DFT results

Formula  Functional  Shortest P-N bond in the coordination sphere of the central atom [Å]  Upper end of the range of central P to ligand N distances [Å]  Intrinsic atomic orbital partial charge on the central phosphorus [e]  net atomic charge of the central phosphorus atom by Bader partitioning [e]
gaseous P(NEt2)3  PBE0-D3(BJ)  1.701  1.735  0.90  2.10